Pt3Si (Pnma), Co substituting for Pt (site 2 of 2), 1 in 24 | DFT-r2SCAN | density of states within about 0.4 eV of the Fermi level 0.319 states/eV per atom | spin polarisation near the Fermi level -6.60 % | net spin moment of the cell 1.694 μB | largest spin moment on one atom 1.829 μB